DFT results

crystal; space group; method; volume [Å³/atom]
ZnGa2SeS3; No. 8; HISS+SOC; 21.4
Al2B3N4As; Imm2; r2SCAN; 9.1